Computed values

hexagonal gallium nitride, pair made of In substituting for Ga and Fe substituting for Ga (In_Ga–Fe_Ga), charge +1, spin 2, about Cs symmetry, nucleus: Ga with 4 N at 1.93 to 1.99 Å, 3.24 Å from the atom with the most spin, mean of 2 alike by HSE06 => e²qQ/h for ⁶⁹Ga 11.5 MHz, quadrupole asymmetry parameter 0.66, atomic spin population (Voronoi partitioning) 0.009 electrons, net s-electron spin within the atom's projector augmented-wave sphere 0.003 electrons, site-projected net spin of p character (PAW sphere) 0.005 electrons, d-orbital spin population in the atom's PAW sphere 0.001 electrons
β-gallium(III) oxide, pair made of Be substituting for Ga and Be substituting for Ga (Be_Ga–Be_Ga), charge -1, spin 1/2, on the Ga site with 4 O at a mean 1.84 Å and the Ga site with 4 O at a mean 1.84 Å, about Cs symmetry, nucleus: Ga with 6 O at 1.94 to 2.06 Å, 3.22 Å from the atom with the most spin by PBEsol on HSE06 geometries => e²qQ/h for ⁶⁹Ga 7.26 MHz, atomic spin population (Voronoi partitioning) -0.001 electrons
IGZO (P2/m, monoclinic), pair made of Sn substituting for Ga and Li substituting for Zn (Sn_Ga–Li_Zn), Ga and Zn ordered in rows, charge +1, spin 1/2, about C1 symmetry, nucleus: Ga with 5 O at 1.86 to 2.10 Å, 1.98 Å from the atom with the most spin by PBEsol on HSE06 geometries => e²qQ/h for ⁶⁹Ga 16.4 MHz, atomic spin population (Voronoi partitioning) -0.006 electrons